ScPd2Cu (P4/mmm) by DFT-r2SCAN -> mean Bader basin volume (Sc) 9.7 Å³, mean Bader basin volume (Pd) 18.3 Å³, mean Bader basin volume (Cu) 13.4 Å³
AsCa (P63/mmc) by r²SCAN+rVV10 -> mean Bader basin volume (Ca) 14.6 Å³, mean Bader basin volume (As) 36.9 Å³
LiPdPb (P63/mmc) by DFT-r2SCAN -> mean Bader basin volume (Li) 3.9 Å³, mean Bader basin volume (Pd) 24.8 Å³, mean Bader basin volume (Pb) 27.6 Å³
Au4HfPd2 (C2/m) by DFT-r2SCAN -> mean Bader basin volume (Hf) 12.3 Å³, mean Bader basin volume (Pd) 16.4 Å³, mean Bader basin volume (Au) 18.4 Å³
LiO3RaY (Cmcm) by DFT-r2SCAN -> mean Bader basin volume (Li) 2.8 Å³, mean Bader basin volume (Ra) 26.9 Å³, mean Bader basin volume (Y) 12.6 Å³, mean Bader basin volume (O) 16.4 Å³
AgBr4Ir (C2/m) by r²SCAN+rVV10 -> mean Bader basin volume (Ag) 20.6 Å³, mean Bader basin volume (Ir) 16.6 Å³, mean Bader basin volume (Br) 28.8 Å³
C12H20Cl2ORuS (P-1) by r²SCAN+rVV10 -> mean Bader basin volume (Ru) 14.1 Å³, mean Bader basin volume (H) 6.2 Å³, mean Bader basin volume (C) 9.5 Å³, mean Bader basin volume (O) 17.6 Å³, mean Bader basin volume (S) 10.5 Å³, mean Bader basin volume (Cl) 31.0 Å³
Cr8FeMg3O16 (P1) by r²SCAN+U -> mean Bader basin volume (Mg) 5.2 Å³, mean Bader basin volume (Fe) 11.5 Å³, mean Bader basin volume (Cr) 7.6 Å³, mean Bader basin volume (O) 12.7 Å³
B4MoU (Pbam) by DFT-r2SCAN -> mean Bader basin volume (U) 17.2 Å³, mean Bader basin volume (Mo) 12.7 Å³, mean Bader basin volume (B) 8.3 Å³
Na2Si3O7·H2O (P21/c) by DFT-r2SCAN -> mean Bader basin volume (Na) 9.1 Å³, mean Bader basin volume (H) 2.3 Å³, mean Bader basin volume (Si) 2.8 Å³, mean Bader basin volume (O) 18.8 Å³
Li4Pd3Si (R32) by DFT-r2SCAN -> mean Bader basin volume (Li) 3.7 Å³, mean Bader basin volume (Pd) 29.4 Å³, mean Bader basin volume (Si) 12.9 Å³
Co2Si2Sr (Fddd) by DFT-r2SCAN -> mean Bader basin volume (Sr) 17.6 Å³, mean Bader basin volume (Co) 16.1 Å³, mean Bader basin volume (Si) 17.5 Å³
Cd2OSe (Cmc21) by DFT-r2SCAN -> mean Bader basin volume (Cd) 18.5 Å³, mean Bader basin volume (O) 14.7 Å³, mean Bader basin volume (Se) 29.6 Å³
AlB8NbSc2 (P6/mmm) by DFT-r2SCAN -> mean Bader basin volume (Sc) 9.3 Å³, mean Bader basin volume (Nb) 11.5 Å³, mean Bader basin volume (Al) 4.2 Å³, mean Bader basin volume (B) 9.7 Å³
Ba4OP3Rb (I4/mcm) by r²SCAN+rVV10 -> mean Bader basin volume (Rb) 26.3 Å³, mean Bader basin volume (Ba) 28.2 Å³, mean Bader basin volume (P) 36.6 Å³, mean Bader basin volume (O) 17.9 Å³
Eu4O19Re6 (I23) by DFT-r2SCAN -> mean Bader basin volume (Eu) 17.2 Å³, mean Bader basin volume (Re) 9.9 Å³, mean Bader basin volume (O) 12.8 Å³